Computed values

formula, functional, remark, electronic contribution to the dielectric constant, static dielectric constant (electronic + ionic)
amorphous Ti54Nb40Hf6 oxide, r2SCAN+rVV10, a learned potential made the glass, 5.23, 28.5
melt-quenched amorphous SnZnInGeOx (Sn:Zn:In:Ge = 29:29:28:14), r2SCAN+rVV10, a learned potential made the glass, 4.16, 16.7
melt-quenched amorphous SiBAlOx (Si:B:Al = 74:14:12), r2SCAN+rVV10, a learned potential made the glass, 2.22, 4.18
amorphous Ge30Ga25Sn25W20 oxide, r2SCAN+rVV10, a learned potential made the glass, 3.36, 9.94
amorphous Si65Sr20B15 oxynitride with 47% N, r2SCAN+rVV10, a learned potential made the glass, 3.05, 7.95
melt-quenched amorphous SiAlPOx (Si:Al:P = 58:32:10), r2SCAN+rVV10, a learned potential made the glass, 2.31, 4.72
melt-quenched amorphous Si–Se (43 at.% Si and 57 at.% Se), r2SCAN+rVV10, a learned potential made the glass, 5.46, 7.06
melt-quenched amorphous HfTiAlZrOx (Hf:Ti:Al:Zr = 71:14:9:6), r2SCAN+rVV10, a learned potential made the glass, 4.46, 18.8
melt-quenched amorphous ZrYTaOx (Zr:Y:Ta = 59:31:10), r2SCAN+rVV10, a learned potential made the glass, 4.44, 23.6
melt-quenched amorphous AsSeS (atomic ratio As:Se:S = 10:60:30), r2SCAN+rVV10, a learned potential made the glass, 6.60, 8.03
amorphous Ge17Si15As8Se60, r2SCAN+rVV10, a learned potential made the glass, 6.26, 8.82
melt-quenched amorphous ZnZrInOx (Zn:Zr:In = 42:30:28), r2SCAN+rVV10, a learned potential made the glass, 4.37, 17.5